Simulation summary

interstitial H in amorphous In-Si oxide (In:Si = 14:1), 152-atom sample no. 5, Fermi level at the conduction band minimum, against ½H2 by DFT-HSE06 (remark: a learned potential made the glass; not checked against measurements; includes a lasting rearrangement of the glass) => E$_{form}$ at the most stable site (OH beside 2 trapped e⁻, q = -1) 0.47 eV